Calculations on NdZrSb (I4/mmm) with DFT-r2SCAN yield a bulk modulus K of 77 GPa.

Calculations on Fe$_{48}$Sn$_{15}$Ge (Fmm2, No. 42) with DFT-r2SCAN yield a largest atomic magnetic moment of 2.78 μ_B, a volume magnetization μ$_{0M}$ of 1.65 T, a magnitude of the spin polarization at the Fermi level of 34 % and an energy gain of the FM state over the most stable alternative spin configuration of 29 meV per magnetic atom.

With r²SCAN+rVV10, we obtain for In$_{3}$Te$_{4}$ (R$\bar{3}$m, No. 166) an E$_{exfol}$ of 18.3 meV/Å^2 and an exfoliation energy without dispersion correction of 3.96 meV/Å^2.

With DFT-r2SCAN, we obtain for the (112) surface plane of Ag$_{2}$CuSbS$_{4}$ (I$\bar{4}$2m, No. 121) a surface energy γ of 0.33 J m-2.

With DFT (LDA), we obtain for Au$_{2}$HfIn (Fm$\bar{3}$m, No. 225) a shear modulus μ of 29 GPa and an E-modulus of 81 GPa.

Calculations on CaPb$_{15}$Se$_{16}$ (Im$\bar{3}$m, No. 229) with r²SCAN+rVV10 yield a density ρ of 7.95 g/cm3, a signed distance to the hull of all other phases (positive above) of 4 meV per atom and a cohesive energy of 3.64 eV per atom.

Calculations on Ba2Nb2O7 (P-1) (no spin) with DFT-r2SCAN yield a heat of formation of -3.09 eV per atom.

Calculations on AgIrS$_{2}$ (P2$_{1}$/m, No. 11) with DFT-HSE06 yield a calculated energy gap of 1.81 eV.

Calculations on ScRh$_{3}$Si$_{2}$ (P6/mmm, No. 191) with DFT-r2SCAN yield a shear modulus μ of 108 GPa and an E-modulus of 273 GPa.

Calculations on IrSi$_{3}$P$_{3}$ (P1, No. 1) with r²SCAN+rVV10 yield a shear modulus μ of 104 GPa and an E-modulus of 253 GPa.

With DFT-r2SCAN, we obtain for the (021) surface plane of Ca$_{15}$CdGe$_{16}$O$_{48}$ (Cm, No. 8) a surface energy γ of 1.33 J m-2.

Calculations on Mn$_{2}$CoB$_{2}$ (Cmmm, No. 65) with r²SCAN+rVV10 yield a shear modulus μ of 166 GPa and an E-modulus of 400 GPa.